First-principles data

BaSrTiPbO6 in Pmm2 was studied in r2SCAN (remark: doubtful: the cell and its end members may not have kept one structure), where its E_mix (ref. Ba2TiPbO6 and Sr2TiPbO6, both P4mm) equals 3.466 meV/atom.